DFT results

With HSE06 (partly with r2SCAN force constants) + T-matrix and Boltzmann transport, we obtain for P incorporated on the N sublattice in beta-trisilicon tetranitride (6h position of the nitrogen sublattice, uncharged, phosphorus off the lattice site after relaxation, 1×10^20 defects per cm³) (remark: the same calculation in r2SCAN missed its lab check; this method makes the pure crystal's conductivity far too high) a mean phonon-defect scattering rate at 2 THz (force-constant perturbation only) of 0.30 ns⁻¹, a mean phonon-defect scattering rate at 3 THz (force-constant perturbation only) of 3.9 ns⁻¹, a mean phonon-defect scattering rate at 4 THz (force-constant perturbation only) of 7.6 ns⁻¹, a mean phonon-defect scattering rate at 6 THz (force-constant perturbation only) of 84 ns⁻¹, a mean phonon-defect scattering rate at 8 THz (force-constant perturbation only) of 110 ns⁻¹ and a mean phonon-defect scattering rate at 12 THz (force-constant perturbation only) of 91 ns⁻¹.
Calculations on a Cl atom (in Cl4Ta; bonded to Ta, and to Ru of the surface) of reacted TaCl5 (split into Cl4Ta (on Al and Ru) and Cl (on Al and Ru)) on RuAl(110) (clean surface) (at a coverage of 1.00/nm²) with r2SCAN+rVV10 (remark: other products may be lower) yield a Cl-Ta bond distance of 2.41 angstrom, a distance from adsorbate Cl to the bonded surface Ru atom of 2.43 angstrom and a vertical distance above the highest heavy atom of the adsorbate-free surface of 2.6 angstrom.
With r2SCAN+rVV10, we obtain for the reaction [C2H3O2]* + Hf(OtBu)4 → OtBu* + [C2H3O2]Hf(OtBu)3* (Hf(OtBu)4 = tetrakis(tert-butoxo)hafnium) at a full inhibitor layer of acetic acid (bound by AcOH → C2H3O2* + ½ H2; 7.6 per nm²) on clean ruthenium (0001) surface (1.57 nm² periodic slab model) (remark: not checked against measurements; a surface atom is drawn up, over an unknown barrier; from a constrained structure, not a true saddle) a transition-state energy relative to the separated reactants of 6.22 eV and an Ea from the adsorbed state of 6.97 eV.
Calculations on a Ga dangling bond with two As and one O back-bond near the Al2O3/Ga-terminated GaAs(001) interface (0.7 Å below interface 1 on the GaAs side, top Al2O3/cation-terminated GaAs(001) interface) with TASK (remark: one site in one model; a metastable level in HSE06; the same calculation in HSE06 failed its lab check on Si and SiC) yield a thermodynamic charge-state transition energy (+1/0) from the valence band top of GaAs of 1.02 eV and a thermodynamic charge-state transition energy (0/-1) from the valence band top of GaAs of 1.19 eV.
With r2SCAN+rVV10, we obtain for a C atom (in C6H5CoO; bonded to O and Co, and to 3 W of the surface) of reacted CoCp(CO)2 (split into C6H5CoO (on W) and CO (on W)) on adsorbate-free W(110) (at a coverage of 0.88/nm²) (remark: other products may be lower) a C-O bond distance of 1.38 angstrom, a C-Co bond distance of 1.95 angstrom, a minimum C–W bond distance to the substrate of 2.05 angstrom, a longest C–W(surf) bond length of 2.25 angstrom and a vertical distance above the highest heavy atom of the adsorbate-free surface of 1.3 angstrom.
Calculations on the IrOI⁺ + I + 2e⁻ channel in electron ionization of gaseous IrOI2 with PBE0-D3(BJ)//ωB97X-D3(BJ) (remark: not checked against measurements; includes a large, rough spin-orbit shift; a ground state's spin is unsure) yield a 0 K thermochemical threshold energy of 11.61 eV.
With transition-state theory on optB88-vdW//r2SCAN+rVV10, we obtain for the reaction O-H* + Ru(PhEt)(Et-chd) → O-Ru(PhEt)(Et-chd·H)* (Ru(PhEt)(Et-chd) = (1-ethyl-1,4-cyclohexadiene)(ethylbenzene)ruthenium) at a full inhibitor layer of bis(dimethylamino)dimethylsilane (bound by SiMe2(NMe2)2 + H* → SiC4H12N* + C2H7N; 0.7 per nm²) on methylated amorphous SiO2 (a model of SiOCH), with 2.8 Si-CH3 and 1.4 OH per nm² (1.45 nm² cell, gas at 10 Pa) (remark: not checked against measurements; one patch of a glass that a learned potential made; the slab may have a lower form; with estimated vibrations) an activation energy of the reaction from the adsorbed state, from the local Arrhenius slope at 250 °C of 1.72 eV, a log10 of the forward rate constant from the adsorbed state (s⁻¹) at 250 °C of -4.0, a log10 of the rate constant of the reverse reaction in s⁻¹ at 250 °C of 2.3 and a log10 of the site-normalized forward reaction rate in s⁻¹ at 250 °C, treating the reaction as irreversible of -10.6.
Calculations on the m-HfO2(-111)-supported Ir_6 cluster (bare support) (without surface reaction) with PBEsol (remark: the same calculation in r2SCAN+rVV10 missed its lab check; rests on an intact structure that is metastable against reacting with the surface) yield an energy of the heaped or upright form less the flat-lying form of 0.03 eV.
With r2SCAN+rVV10, we obtain for a Pca2_1 Hf0.5Zr0.5O2 (011) slab in vacuum (8 cation layers) (polar axis c, Hf and Zr in alternate planes, at +1.5% biaxial strain, bare, faces named by its polarization as cut) (remark: this method missed its lab check; the film left that phase as it relaxed, and what it became depends on the search) a bulk-referenced out-of-plane strain between cation planes 7 and 8 (labeled from the face with positive bound polarization charge) of -38.4 %.
With PBE0-D3(BJ)//ωB97X-D3(BJ), we obtain for the gas-phase ion-pair formation e⁻ + HfCl2(OMe) → HfCl2⁻ + OCH3⁺ (rearranged) + e⁻ (remark: not checked against measurements) a 0 K thermochemical threshold energy of 11.27 eV.
Calculations on a 3-layer stack of GaSe in AbbA CaaC AccA stacking (stacking order: bottom → top, anions: uppercase) with rev-vdW-DF2 (remark: not checked against measurements) yield an in-plane lattice constant held at the single-layer value of 3.783 angstrom, a per-interface interlayer cohesive energy of 15.55 meV/Å², an electrostatic potential offset between vacuum plateaus (top minus bottom) of 23.6 mV and an OOP 2D polarization (positive when pointing up) of 0.209 pC/m.
Calculations on the reaction H2* + Cl* → HCl* + H* on Si-terminated C49-TiSi2(021) (axes a < c < b) with harmonic transition-state theory on r2SCAN+rVV10//rev-vdW-DF2 (remark: the same calculation in rev-vdW-DF2 missed its lab check on barriers) yield a log10 of the forward rate constant in s⁻¹ at 200 °C, per site at unit coverages of -5.5, a log10 of the forward rate constant in s⁻¹ at 300 °C, per site at unit coverages of -2.9, a log10 of the forward rate constant in s⁻¹ at 400 °C, per site at unit coverages of -1.0 and a log10 of the backward rate constant in site⁻¹ s⁻¹ at 300 °C and unit coverages of 7.1.
With r2SCAN+rVV10, we obtain for acetylacetone (enol) adsorbed on bare Si(100), with buckled dimers (p(2×2)) (undissociated, 0.85 molecules/nm²) (remark: at best metastable, as a reacted form is lower in r2SCAN+rVV10) a minimum C-Si distance between adsorbate C and surface Si of 1.95 angstrom, a minimum O-Si distance between adsorbate O and surface Si of 1.69 angstrom, a largest C-O bond length change, adsorbed minus free molecule of 0.137 angstrom, a maximum change in C–C bond length upon adsorption of 0.125 angstrom and a largest O-H bond length change, adsorbed minus free molecule of -0.069 angstrom.
With ωB97M-V with measured sublimation enthalpies, we obtain for the reaction Rh(Me-amd)(CO)2(g) + 2 NH3(g) → Rh(s) + 4 HCN(g) + 2 CO(g) + 11/2 H2(g) (Me-amd: N,N'-dimethylacetamidinate) (remark: this method missed its lab check) a change in enthalpy on reaction, ΔH, at 298 K of 6.54 eV.
With B2GP-PLYP-D3(BJ)//ωB97X-D3(BJ), we obtain for the gas-phase dissociation Co(MeCp)H → CoH + MeCp (remark: not checked against measurements; spin-contaminated; an electronic state is unsure) a BDE at 0 K of 3.67 eV.
With CCSD(T)//ωB97X-D3(BJ), we obtain for the gas-phase reaction e + SiHFClI → SiHClI + F⁺ + 2e (remark: not checked against measurements) a 0 K thermochemical threshold energy of 23.84 eV.
With transition-state theory on ωB97M-V//r2SCAN+rVV10, we obtain for MoO2Cl2 adsorbed on a full inhibitor layer of 1,2-ethanedithiol (bound by ethanedithiol + OH* → C2H5S2* + H2O; 2.7 per nm²) on a-Al2O3 with an OH site density of 7.2 sites/nm² (1.11 nm² periodic slab model) (remark: not checked against measurements; one patch of a glass that a learned potential made; the slab has a lower form; with estimated vibrations) an activation energy for molecular desorption from the Arrhenius equation at 400 °C of 1.02 eV, a log10 of the rate constant for non-dissociative desorption in s⁻¹ at 250 °C of 8.7, a log10 of the rate constant for non-dissociative desorption in s⁻¹ at 400 °C of 10.9 and a log10 of the rate constant for non-dissociative desorption in s⁻¹ at 550 °C of 12.3.
With HSE06 + Boltzmann transport with a constant relaxation time, we obtain for LiTi3S6 (P-3m1) (r2SCAN structure) (remark: the same calculation in r2SCAN missed its lab check on Hall coefficients for a constant mean free path; without dispersion, so weakly bound layers or chains may lie too far apart; so anisotropic that a polycrystal's value can lie far from the mean; numerically unsure, as it hardly conducts in one direction) a low-field Hall coefficient R0 for H ∥ a at T = 295 K of -12.0 ×10⁻¹⁰ m³/C, a low-field ordinary Hall coefficient RH at 295 K for B ∥ c of -6.16 ×10⁻¹⁰ m³/C and a direction-averaged ordinary low-field Hall coefficient RH at 295 K (negative for electrons) of -10.1 ×10⁻¹⁰ m³/C.
With ωB97M-V//ωB97X-D3(BJ), we obtain for the gas-phase dissociation GeCl3(dmp)⁺ → GeCl3⁺ + dmp (dmp: 3-dimethylaminopropyl) (remark: not checked against measurements) a fragmentation energy at 0 K of 4.05 eV.
Calculations on GaAs (F-43m) with Sn on 3.12% of the Ga sites (6.9×10²⁰ cm⁻³) (periodic array of neutral dopants, at the undoped r2SCAN lattice, no spin-orbit coupling) with LAK on r2SCAN geometries (remark: not checked against measurements) yield a doping-induced shift of the lowest level of the split conduction band edge of -0.093 eV, an unfolding weight of the lowest-energy CBM sublevel of 86 %, an energy of the second-lowest split conduction-band-edge level in the doped crystal relative to the undoped edge of 0.096 eV and a spectral weight carried by the second-lowest level arising from the conduction-band-edge splitting of 13 %.
With r2SCAN, we obtain for wurtzite AlN with Zn on 25% of the cation sites and V on 12.5% of the cation sites (stress-free, one quasi-random Al30Zn12V6N48 cell) (remark: not checked against measurements) a lattice parameter a of 3.154 angstrom and a c of 5.057 angstrom.
Calculations on the gas-phase dissociation SiF(NMe2)2⁺ → Si(NMe2)2 + F⁺ with ωB97M-V//ωB97X-D3(BJ) (remark: not checked against measurements) yield a fragmentation energy at 0 K of 16.23 eV.
Calculations on B on Ga's site next to F on N's site in wurtzite GaN (P63mc) (charge +2, Cs symmetry, local vibrational mode: the 4th highest of 9) with r2SCAN (remark: may lie within the host's longitudinal optical band) yield a harmonic frequency of 759 cm-1 and a harmonic vibrational frequency with the defect's ¹¹B replaced by ¹⁰B of 782 cm-1.
With rev-vdW-DF2, we obtain for Rh(C2H5)Cl2* → RhCl2* + C2H5* on Al/Rh-terminated RhAl(110) a rhodium-carbon distance in the activated complex (bond being broken) of 2.33 angstrom, a ν‡ (magnitude of the imaginary frequency, fixed slab) of 120 cm-1, a net Bader charge on the adsorbate in the activated complex of -1.60 e and a ZPVE correction to the forward barrier height of -0.11 eV.